First-principles data

* Si-N bond-breaking reaction in wet etching of silicon nitride (modeled as a Si(OH)2F-NHSiH3 cluster) by aqueous HF2⁻ with NH4⁺, 1 M pre-complexed etchant, +3 explicit H2O, associative route: r2SCAN-D4/SMD//B3LYP-D4 (remark: this method missed its lab check) free energy of the product complex with respect to the isolated reactants at 25 °C -43.1 kJ mol⁻¹
* aqueous SiH2(GeH3)-GeH3 + HF2⁻ reaction (Si–Ge cleavage, SiGe cluster model), associative attack at 1 molar etchant, with 4 more water molecules included explicitly: LC-ωPBE-D3(BJ)/SMD//B3LYP-D4 (remark: this method missed its lab check) free energy of the product complex with respect to the isolated reactants at 25 °C -39.9 kJ mol⁻¹